Computed values

orthorhombic GaInAs2 (100) surface (space group Pmn2_1), 8.3 Å film by PBE (remark: doubtful: it includes the strain energy of another functional's geometry) → surface energy γ 0.5 J/m2
rhombohedral AgAu4 (10-11) surface (space group R-3m), 7.6 Å film by PET-OMat-S (machine-learned potential) → surface energy γ 0.8 J/m2
Cd3SSeTe (space group Imm2), (010) surface, 6.6 Å film by PET-MAD-S 1.6 (machine-learned potential) → surface energy γ 0.4 J/m2
rhombohedral Cd5SeTe4 (010) surface (space group R3m), 4.5 Å film by PBEsol → surface energy γ 0.2 J/m2
monoclinic Ga2Sc3N5 (100) surface (space group C2/m), 18.0 Å film by PBEsol → surface energy γ 2.7 J/m2
L12 Cu3Pd (111) surface (space group Pm-3m), 4.2 Å film by PBEsol → surface energy γ 1.7 J/m2
RhCuAl4 (space group I422), (100) surface, 11.9 Å film by LDA → surface energy γ 1.8 J/m2
CrB-type vanadium monoboride (001) surface, 5.9 Å film by MACE-MPA-0 (machine-learned potential) → surface energy γ 3.8 J/m2
CaZn2As2 (space group P-3m1), (10-11) surface, 9.7 Å film by revPBE+D3(BJ) → surface energy γ 1.4 J/m2
orthorhombic NbScSi2 (010) surface (space group Pmc2_1), 15.6 Å film by PBE → surface energy γ 1.9 J/m2
brookite titanium(IV) oxide (010) surface, 13.9 Å film by SevenNet-0 (machine-learned potential) → surface energy γ 0.8 J/m2 [observed: TiO2 (brookite, Pbca): mean surface energy = 1 J/m² (calorimetry)]
cubic CoVSi (110) surface (space group F-43m), 5.7 Å film by LDA (remark: doubtful: it includes the strain energy of another functional's geometry) → surface energy γ 3.1 J/m2